DFT results

β-Si₃N₄(0001) surface terminated with 6.0 OH nm⁻² and 6.0 NH nm⁻², reaction OH* + BuSH → SBu* + H2O (BuSH = butanethiol), 1.50 nm² cell
functional: optB88-vdW//r²SCAN+rVV10
remark: r2SCAN+rVV10 missed its lab check on barriers; the slab has a lower form
activation barrier (from the adsorbed state): 2.41 eV
transition-state energy (relative to the separated reactants): 1.70 eV

otherwise H-covered Si(001)-2×1, with one As atom just under the site, reaction SiH2Cl2(g) → SiH2Cl* + Cl* (dissociative adsorption) at the two atoms of one dimer (bare Si and bare Si), 2.36 nm² cell
functional: r²SCAN+rVV10
remark: this method missed its lab check on barriers; a barrierless path may exist
activation barrier (from the adsorbed state): 0.27 eV
transition-state energy (relative to the separated reactants): -0.10 eV
reverse barrier: 1.42 eV
overall barrier (largest rise from any state to a later one): 0.27 eV

HfF₄ (100) with one HfF₄ unit added, ligand transfer F* + HCl → Cl* + HF, which hands Cl to the added Hf atom (originally bonded to 6 F), 1.52 nm² cell
functional: rev-vdW-DF2//r²SCAN+rVV10
remark: r2SCAN+rVV10 missed its lab check on barriers
activation barrier (from the adsorbed state): 0.42 eV
transition-state energy (relative to the separated reactants): -0.08 eV
reverse barrier (from the adsorbed products): 0.09 eV
overall barrier (largest rise from any state to a later one, desorption included): 0.77 eV

amorphous SiO₂ with a surface concentration of 1.4 free –OH sites/nm², etch step (*O)3Si(OH) + HCl(g) → (*O)3SiCl + H2O(g) (HCl replacing OH), at the Si that starts bonded to O at 1.62, O at 1.63, O at 1.65 and O at 1.66 Å, whose 1.62 Å bond breaks, 1.45 nm² cell
functional: HSE06-D3(BJ)//r²SCAN+rVV10
remark: r2SCAN+rVV10 missed its lab check on barriers; one patch of a glass that a learned potential made; one site of one small amorphous model; the surface is metastable, as it has a lower form
activation barrier (from the adsorbed state): 1.12 eV
transition-state energy (relative to the separated reactants): 0.72 eV
reverse barrier (from the adsorbed products): 0.69 eV

O-bound (ethylcyclopentadienyl)ruthenium fragment from the reaction of (EtCp)2Ru with surface O-H (byproduct EtCpH) on amorphous Ta₂O₅ having 4.7 OH per nm², reaction Ru(EtCp)* + H2 → RuH(EtCp)* + H* (with that H on an atom that held the fragment), 1.27 nm² cell
functional: r²SCAN+rVV10
remark: not checked against measurements; one patch of a glass that a learned potential made; the adsorbed molecule has a nearly broken bond; the slab has a lower form
activation barrier (from the adsorbed state): 1.25 eV

otherwise H-covered Si(110), reaction GeCl2(g) → GeCl2* (addition to dangling bonds; the Ge atom bridges the two sites) at two bonded surface atoms (bare Si and bare Si), 1.25 nm² cell
functional: r²SCAN+rVV10
remark: this method missed its lab check on barriers; a barrierless path may exist; a lower path may exist
activation barrier (from the adsorbed state): 0.12 eV
transition-state energy (relative to the separated reactants): -0.87 eV
reverse barrier: 0.67 eV

amorphous Al₂O₃ with an unpassivated surface, ligand transfer O* + SO2Cl2 → O-SO2Cl* + Cl*, which hands Cl to a top Al atom (originally bonded to 3 O), 1.11 nm² cell
functional: r²SCAN+rVV10
remark: not checked against measurements; a higher saddle may lie on the way; one patch of a glass that a learned potential made
activation barrier (from the adsorbed state): 0.70 eV
transition-state energy (relative to the separated reactants): -0.26 eV
reverse barrier: 2.49 eV
overall barrier (largest rise from any state to a later one): 0.70 eV

clean Cu(111) surface, reaction C6H4N3* + H2O → benzotriazole + OH* at a full inhibitor layer of benzotriazole (bound by benzotriazole → C6H4N3* + ½ H2; 4.7 per nm²), 1.48 nm² cell
functional: r²SCAN+rVV10
remark: this method missed its lab check on layers' densities and losses; includes a rearrangement of the surface
activation barrier (from the adsorbed state): 0.09 eV

Si(001)-(2×1)-H surface, one P atom located just below the surface reaction site, reaction SiH4(g) + H* → SiH3* + H2(g) (exchange with a surface group; the molecule's Si atom gives one of its own H atoms to the leaving group, and takes the surface's) at a surface Si atom, 2.36 nm² cell
functional: r²SCAN+rVV10
remark: not checked against measurements
activation barrier (from the adsorbed state): 2.42 eV
transition-state energy (relative to the separated reactants): 2.23 eV
reverse barrier (from the adsorbed products): 2.40 eV
overall barrier (largest rise from any state to a later one, desorption included): 2.42 eV

unfunctionalized a-InGaZnO₄, reaction NH3 → NH2* + H* (dissociative adsorption), 1.16 nm² cell
functional: RPBE//r²SCAN+rVV10
remark: r2SCAN+rVV10 missed its lab check on barriers; one patch of a glass that a learned potential made
activation barrier (from the adsorbed state): 0.90 eV
transition-state energy (relative to the separated reactants): -0.20 eV
reverse barrier: 0.52 eV

clean Rh(111) surface, reaction HfCl4 → HfCl3* + Cl*, 0.99 nm² cell
functional: RPBE//r²SCAN+rVV10
remark: r2SCAN+rVV10 missed its lab check on barriers; its electronic state is in doubt; r2SCAN+rVV10's magnetism here may be an artefact
activation barrier (from the adsorbed state): 0.23 eV
transition-state energy (relative to the separated reactants): -0.07 eV

bixbyite-structure In₂O₃(111) surface hydroxylated with 3.4 bridge-bonded OH per nm², reaction O-H* + Sn(iPr)(NMe2)3 → O-Sn(iPr)(NMe2)2* + HNMe2 (first ligand exchange), 1.78 nm² cell
functional: r²SCAN+rVV10
remark: this method missed its lab check on barriers
activation barrier (from the adsorbed state): 0.04 eV
transition-state energy (relative to the separated reactants): -1.76 eV
reverse barrier (from the adsorbed products): 0.03 eV
overall barrier (largest rise from any state to a later one, desorption included): 0.90 eV

Si₀.₅Ge₀.₅(100)-(2×1), with one H on each dimer atom, etch step (*Si)2GeF2 + HF(g) + H2O(g) → (*Si)GeF3 + *SiH + H2O(g) (HF breaking the Ge-Si back bond, with H2O as the proton's relay; once the site has reacted with 1 HF), at a site where one Ge atom starts bonded to F at 1.74, F at 1.76, Si at 2.39, Si at 2.39 Å, 1.22 nm² cell
functional: RPBE//r²SCAN+rVV10
remark: r2SCAN+rVV10 missed its lab check on barriers; a lower path may exist; one random arrangement of the alloy
activation barrier (from the adsorbed state): 1.97 eV
transition-state energy (relative to the separated reactants): 1.70 eV
reverse barrier (from the adsorbed products): 1.29 eV

adsorbate-free InAs(110), reaction Bi (adatom) + As (top layer) → Bi (top layer) + As (adatom) (an adatom's exchange into the top layer), 1.57 nm² cell
functional: HSE06-D3(BJ)//r²SCAN+rVV10
remark: not checked against measurements; a lower path may exist
activation barrier: 1.16 eV
reverse barrier: 0.59 eV

AlN(0001) slab in which three of every four top aluminum atoms carry NH₂ and the fourth carries NH₃, reaction N-H* + Hf(NMe2)4 → N-Hf(NMe2)3* + HNMe2 (Hf(NMe2)4 = tetrakis(dimethylamido)hafnium), 1.00 nm² cell
functional: HSE06-D3(BJ)//r²SCAN+rVV10
remark: r2SCAN+rVV10 missed its lab check on barriers; crowded by its periodic images; the polar slab has an unscreened field
activation barrier (from the adsorbed state): 0.74 eV
transition-state energy (relative to the separated reactants): -0.06 eV

TiN (100), bare, reaction HfI4 → HfI3* + I*, 1.16 nm² cell
functional: optB88-vdW//r²SCAN+rVV10
remark: r2SCAN+rVV10 missed its lab check on barriers
activation barrier (from the adsorbed state): 0.99 eV
transition-state energy (relative to the separated reactants): -2.61 eV

amorphous TiO2 with 4.1 OH per nm², reaction O-H* + Hf(MeCp)2Me(OMe) → O-Hf(MeCp)2(OMe)* + CH4 (Hf(MeCp)2Me(OMe) = methoxo(methyl)bis(methylcyclopentadienyl)hafnium), 1.46 nm² cell
functional: HSE06-D3(BJ)//r²SCAN+rVV10
remark: r2SCAN+rVV10 missed its lab check on barriers; one patch of a glass that a learned potential made
activation barrier (from the adsorbed state): 0.47 eV
transition-state energy (relative to the separated reactants): -1.32 eV

H-covered 2×2 InP(001) surface, reaction Al(CH3)3(g) + H* → Al(CH3)2* + CH4(g) (exchange with a surface group; the molecule's C atom bonds to the surface group's H atom, and the rest of the molecule stays on the surface) at a surface P atom, one H on each dimer, 1.39 nm² cell
functional: ωB97M-V//r²SCAN+rVV10
remark: not checked against measurements
activation barrier (from the adsorbed state): 1.18 eV
transition-state energy (relative to the separated reactants): 0.05 eV
reverse barrier (from the adsorbed products): 1.20 eV

(2×2)-O/Ru(0001) with 1/4 ML of O at hcp sites, reaction Ru(EtCp)2 → Ru(EtCp)* + EtCp* (dissociative adsorption), 1.01 nm² cell
functional: r²SCAN+rVV10
remark: this method missed its lab check on barriers
activation barrier (from the adsorbed state): 1.07 eV
transition-state energy (relative to the separated reactants): -0.49 eV
reverse barrier: 0.96 eV
overall barrier (largest rise from any state to a later one): 1.07 eV

wurtzite CoO(0001) with 5.7 bridging OH per nm² (a model of cobalt's native oxide), reaction Hf(NEtMe)4 → Hf(NEtMe)3* + NEtMe* (with further changes of bonds; Hf(NEtMe)4 = tetrakis(ethylmethylamido)hafnium), 1.40 nm² cell
functional: rev-vdW-DF2//r²SCAN+rVV10
remark: r2SCAN+rVV10 missed its lab check on barriers; a higher saddle may lie on the way; includes a rearrangement of the surface; this method nearly closes the oxide's gap
activation barrier (from the adsorbed state): 0.56 eV

H/Ge(001)-(2×1) (H on the remaining sites, one B at the other end of the first atom's dimer), reaction Cl* + H* → HCl(g) (recombinative desorption) at neighbouring atoms of two dimers in one row (Ge-Cl and Ge-H), no H on B, 2.56 nm² cell
functional: HSE06-D3(BJ)//r²SCAN+rVV10 with a ωB97M-V cluster correction
remark: r2SCAN+rVV10 missed its lab check on barriers; no saddle was found
activation barrier: 2.44 eV

fluorine-passivated wurtzite ZnO(101̄0) with 11.9 fluorine atoms per nm², ligand transfer F* + B(CH3)3 → CH3* + BF(CH3)2, which hands CH3 to a top Zn atom (originally bonded to 4 F and 1 O), 1.34 nm² cell
functional: RPBE//r²SCAN+rVV10
remark: r2SCAN+rVV10 missed its lab check on barriers; the surface is metastable, as it has a lower form
activation barrier (from the adsorbed state): 0.81 eV
transition-state energy (relative to the separated reactants): 1.29 eV
reverse barrier (from the adsorbed products): 0.95 eV
overall barrier (largest rise from any state to a later one, desorption included): 1.29 eV

bare monoclinic HfO2(-111), reaction AlMe3 → AlMe2* + Me* (dissociative adsorption), 1.31 nm² cell
functional: HSE06-D3(BJ)//r²SCAN+rVV10
remark: r2SCAN+rVV10 missed its lab check on barriers
activation barrier (from the adsorbed state): 0.53 eV
transition-state energy (relative to the separated reactants): -1.96 eV
reverse barrier: 0.36 eV

Cu₂O(100) with 5.6×10¹⁴ cm⁻² bridging OH (copper native oxide model), reaction OH* + BuSH → SBu* + H2O (BuSH = butanethiol), 1.43 nm² cell
functional: optB88-vdW//r²SCAN+rVV10
remark: r2SCAN+rVV10 missed its lab check on barriers
activation barrier (from the adsorbed state): 0.61 eV
transition-state energy (relative to the separated reactants): -0.22 eV